DFT results

Within r²SCAN, ordered PbS0.125Se0.375Te0.5 (R-3m, no. 166) is found to have a unit-cell parameter a of 8.953 Å and a unit-cell parameter c of 21.91 Å. Within r²SCAN, Ga on the Sn site (site 2 of 2) in ordered Sn0.375Si0.625 (P-4m2, no. 115) (substituted fraction x = 1/12) is found to have a unit-cell parameter a of 4.113 Å, a unit-cell parameter c of 11.78 Å, a ⟨d⟩ from the doped site to its 4 NNs of 2.421 Å and a per-atom volume change ΔV/V0 of -1.476 %. As on the P site (site 3 of 4) in ordered Ga0.4Al0.6P0.8Sb0.2 (Imm2, no. 44) (substituted fraction x = 1/12) was studied in r²SCAN, where its unit-cell parameter a equals 3.972 Å, its lattice parameter b equals 3.972 Å, its unit-cell parameter c equals 28.08 Å, its ⟨d⟩ from the doped site to its 4 NNs equals 2.453 Å and its per-atom volume change ΔV/V0 equals 0.736 %. Fr2RbNbTe4 (I-42m, no. 121) was studied in HSE06, where its unit-cell parameter a equals 9.444 Å and its unit-cell parameter c equals 8.913 Å. Within r²SCAN, WNbCr2C3 (Cm, no. 8) (remark: doubtful) is found to have a unit-cell parameter a of 5.218 Å, a lattice parameter b of 3.012 Å, a unit-cell parameter c of 9.645 Å, a crystal density of 9.284 g/cm^3, a mean nearest-neighbour distance of 2.061 Å and an average distance between Cr and its 3 nearest neighbours of 2.001 Å. ordered CdS0.2Se0.8 (I-4, no. 82) was studied in HSE06, where its unit-cell parameter a equals 9.630 Å, its unit-cell parameter c equals 6.092 Å, its crystal density equals 5.349 g/cm^3, its mean nearest-neighbour distance equals 2.607 Å and its minimum interatomic distance equals 2.559 Å. Mg4IrCu2 (R-3m, no. 166) was studied in r²SCAN, where its unit-cell parameter a equals 4.381 Å, its unit-cell parameter c equals 21.25 Å, its crystal density equals 5.875 g/cm^3, its mean nearest-neighbour distance equals 2.632 Å and its minimum interatomic distance equals 2.578 Å. Within rev-vdW-DF2, Sb2SeTe2 (P2/m, no. 10) is found to have a unit-cell parameter a of 7.304 Å, a lattice parameter b of 4.225 Å, a unit-cell parameter c of 10.35 Å, a crystal density of 6.143 g/cm^3, a mean nearest-neighbour distance of 2.932 Å and a conventional-cell β of 102.1 °.